First-principles data

wolfram, W-vacancy-assisted migration of W-site vanadium, path: the lowest for long-range travel
functional: RPBE
remark: a rival form or path lies close; the same calculation in PBEsol missed its lab check
lowest principal component of the activation elastic dipole tensor, transition state minus the orientation average of the ground state (positive if the crystal expands): -5.0 eV
middle eigenvalue of ΔP = P_saddle − ⟨P_ground state⟩, with ⟨ ⟩ the average over orientations (positive for lattice expansion): 4.3 eV
maximum eigenvalue of the elastic dipole difference P_saddle − ⟨Pgs⟩, with ⟨ ⟩ the average over orientations (positive = expansive): 4.6 eV

cubic boron monoarsenide (F-43m, No. 216), B-vacancy-assisted migration of B-site Ge, path: the lowest for long-range travel, charge -2
functional: r2SCAN
remark: not checked against measurements
lowest principal component of the activation elastic dipole tensor, transition state minus the orientation average of the ground state (positive if the crystal expands): -3.5 eV
middle eigenvalue of ΔP = P_saddle − ⟨P_ground state⟩, with ⟨ ⟩ the average over orientations (positive for lattice expansion): 1.5 eV
maximum eigenvalue of the elastic dipole difference P_saddle − ⟨Pgs⟩, with ⟨ ⟩ the average over orientations (positive = expansive): 10.0 eV

C-type yttrium sesquioxide, O-vacancy-assisted migration of O-site Cl, path: the lowest for long-range travel, charge +1
functional: HSE06
remark: a change of spin could lower the barrier; a rival form or path lies close; not checked against measurements
lowest principal component of the activation elastic dipole tensor, transition state minus the orientation average of the ground state (positive if the crystal expands): -7.1 eV
middle eigenvalue of ΔP = P_saddle − ⟨P_ground state⟩, with ⟨ ⟩ the average over orientations (positive for lattice expansion): 0.6 eV
maximum eigenvalue of the elastic dipole difference P_saddle − ⟨Pgs⟩, with ⟨ ⟩ the average over orientations (positive = expansive): 12.1 eV

calcium difluoride (Fm-3m, No. 225), Ca-vacancy-assisted migration of Ca-site Mg, path: the lowest for long-range travel, charge -2
functional: HSE06
remark: not checked against measurements
lowest principal component of the activation elastic dipole tensor, transition state minus the orientation average of the ground state (positive if the crystal expands): -1.2 eV
middle eigenvalue of ΔP = P_saddle − ⟨P_ground state⟩, with ⟨ ⟩ the average over orientations (positive for lattice expansion): 7.9 eV
maximum eigenvalue of the elastic dipole difference P_saddle − ⟨Pgs⟩, with ⟨ ⟩ the average over orientations (positive = expansive): 13.9 eV

α-quartz germanium(IV) oxide, Al_i migration, path: the lowest for long-range travel along one line, charge +3
functional: HSE06
remark: a rival form or path lies close; not checked against measurements
lowest principal component of the activation elastic dipole tensor, transition state minus the orientation average of the ground state (positive if the crystal expands): -4.9 eV
middle eigenvalue of ΔP = P_saddle − ⟨P_ground state⟩, with ⟨ ⟩ the average over orientations (positive for lattice expansion): 1.0 eV
maximum eigenvalue of the elastic dipole difference P_saddle − ⟨Pgs⟩, with ⟨ ⟩ the average over orientations (positive = expansive): 1.3 eV

Ni (Fm-3m), Si migration by the vacancy mechanism, path: the lowest for long-range travel, on Ni's site, paired with a vacancy of Ni
functional: PBEsol
remark: a rival form or path lies close; the same calculation in RPBE missed its lab check
lowest principal component of the activation elastic dipole tensor, transition state minus the orientation average of the ground state (positive if the crystal expands): -0.9 eV
middle eigenvalue of ΔP = P_saddle − ⟨P_ground state⟩, with ⟨ ⟩ the average over orientations (positive for lattice expansion): 0.2 eV
maximum eigenvalue of the elastic dipole difference P_saddle − ⟨Pgs⟩, with ⟨ ⟩ the average over orientations (positive = expansive): 7.7 eV

cubic Sc2O3 (Ia-3), Cl migration by the interstitial mechanism, path: the lowest for long-range travel, charge +1
functional: PBEsol
remark: a rival form or path lies close; not checked against measurements
lowest principal component of the activation elastic dipole tensor, transition state minus the orientation average of the ground state (positive if the crystal expands): -12.5 eV
middle eigenvalue of ΔP = P_saddle − ⟨P_ground state⟩, with ⟨ ⟩ the average over orientations (positive for lattice expansion): -9.7 eV
maximum eigenvalue of the elastic dipole difference P_saddle − ⟨Pgs⟩, with ⟨ ⟩ the average over orientations (positive = expansive): 7.6 eV

3C-carborundum, K_i migration, path: the lowest for long-range travel, charge +1
functional: HSE06
remark: a change of spin could lower the barrier; not checked against measurements
lowest principal component of the activation elastic dipole tensor, transition state minus the orientation average of the ground state (positive if the crystal expands): -5.3 eV
middle eigenvalue of ΔP = P_saddle − ⟨P_ground state⟩, with ⟨ ⟩ the average over orientations (positive for lattice expansion): 2.3 eV
maximum eigenvalue of the elastic dipole difference P_saddle − ⟨Pgs⟩, with ⟨ ⟩ the average over orientations (positive = expansive): 16.7 eV